Computed values

According to r2SCAN+rVV10, the reaction Y(MeCp)3 → C18H20Y* + H* (by C-H scission, with the H going to the surface's N; Y(MeCp)3 = tris(methylcyclopentadienyl)yttrium) on bare TiN(100) (1.16 nm² cell) (remark: not checked against measurements) has a reaction energy before product desorption, relative to the separated reactants of -0.34 eV.
According to r2SCAN+rVV10, the reaction O-H* + Ru(dmbd)(CO)3 → O-Ru(CO)3(dmbd·H)* (Ru(dmbd)(CO)3 = tricarbonyl(2,3-dimethylbutadiene)ruthenium) on OH/H-terminated Si(100)-(2×1) (one of each per dimer, all OH on the same side of the dimer row) (1.18 nm² surface unit cell) (remark: this method missed its lab check on barriers; the saddle may be that of another motion) has an activation barrier from the adsorbed state of 1.38 eV and an energy of the transition state with respect to the separated reactants of 0.67 eV.
According to r2SCAN+rVV10, the reaction Mo(PhEt)* + H2 → MoH(PhEt·H)* on amorphous WO3 with 4.1 OH per nm² (a model of tungsten's native oxide), carrying the product of Mo(PhEt)2 → Mo(PhEt)* + PhEt (1.46 nm² cell) (remark: one patch of a glass that a learned potential made; the precursor's own reaction is doubtful) has a Bader charge of the reacting Mo atom at the transition state of 1.73 e and a Bader charge of the reacting C atom at the transition state of 0.03 e.
At the transition-state theory on HSE06-D3(BJ)//r2SCAN+rVV10 level, the reaction Ru(dmpd)2 → Ru(dmpd)* + dmpd* (Ru(dmpd)2 = bis(2,4-dimethylpentadienyl)ruthenium) on amorphous Al$_2$O$_3$ with 7.2 OH/nm² (at a gas pressure of 10 Pa, in a 2.22 nm² simulation cell) (remark: r2SCAN+rVV10 missed its lab check on sticking probabilities; a higher saddle may lie on the way; an approximate top, which may be no true saddle; one patch of a glass that a learned potential made; other bonds change too; the product can fall back, so it assumes a further step that takes 1 s; the slab has a lower form; with estimated vibrations) shows a log10 of the site-normalised net rate (s⁻¹) at 150 °C, parallel reactions not considered of -27.5, a log10 of the site-normalised net rate (s⁻¹) at 250 °C, parallel reactions not considered of -24.8, a log10 of the site-normalised net rate (s⁻¹) at 350 °C, parallel reactions not considered of -23.2 and a log10 of the site-normalised net rate (s⁻¹) at 450 °C, parallel reactions not considered of -22.1.
At the transition-state theory on r2SCAN+rVV10 level, (tert-butylimido)tris(dimethylamido)tantalum adsorbed on a full inhibitor layer of aniline (bound by aniline → C6H6N* + ½ H2; 2.6 per nm²), less one molecule per cell, on clean Mo(110) (at a gas pressure of 10 Pa, in a 1.54 nm² simulation cell) (remark: not checked against measurements; its electronic state is in doubt; with estimated vibrations) shows a log10 θ$_{eq}$ of the intact molecule at 250 °C, neglecting reactions of -5.6.
At the transition-state theory on optB88-vdW//r2SCAN+rVV10 level, the reaction [C8H18O3P]* + HfCl4 → Cl* + [C8H18O3P]HfCl3* at a full inhibitor layer of octylphosphonic acid (bound by OctPO3H2 → PC8H18O3* + ½ H2; 5.7 per nm²) on clean Ru(0001) (at a gas pressure of 10 Pa, in a 1.57 nm² simulation cell) (remark: not checked against measurements; a lower path may exist; from a constrained structure, not a true saddle; the final products' energy is unknown; the top may be a constrained point on the way into the layer; with estimated vibrations) shows a log10 of the site-normalised net rate (s⁻¹) at 150 °C, parallel reactions not considered of -41.5, a log10 of the site-normalised net rate (s⁻¹) at 250 °C, parallel reactions not considered of -33.6 and a log10 of the site-normalised net rate (s⁻¹) at 350 °C, parallel reactions not considered of -28.2.
According to r2SCAN+rVV10, HfCl4 adsorbed on a full inhibitor layer of butyl(dimethylamino)dimethylsilane (bound by SiMe2(nBu)(NMe2) + H* → SiC6H15* + C2H7N; 2.5 per nm²), less one molecule per cell, on amorphous HfO$_2$ with 6.7 OH/nm² (1.19 nm² surface unit cell) (remark: not checked against measurements; includes a rearrangement of the surface; one patch of a glass that a learned potential made) has a molecular adsorption energy (negative if bound) of -1.65 eV.
At the transition-state theory on r2SCAN+rVV10 level, the reaction Ru(EtCp)2 → C14H17Ru* + H* (by C-H scission; Ru(EtCp)2 = bis(ethylcyclopentadienyl)ruthenium) on clean Ir(111) (at a gas pressure of 10 Pa, in a 1.02 nm² simulation cell) (remark: this method missed its lab check on sticking probabilities; a higher saddle may lie on the way; assumes that the H is carried off; crowded by its periodic images; the adsorbed molecule has a nearly broken bond; with estimated vibrations) shows a log10 of the site-normalised net rate (s⁻¹) at 150 °C, parallel reactions not considered of 4.1, a log10 of the site-normalised net rate (s⁻¹) at 250 °C, parallel reactions not considered of 4.1, a log10 of the site-normalised net rate (s⁻¹) at 350 °C, parallel reactions not considered of 4.1 and a log10 of the site-normalised net rate (s⁻¹) at 450 °C, parallel reactions not considered of 4.1.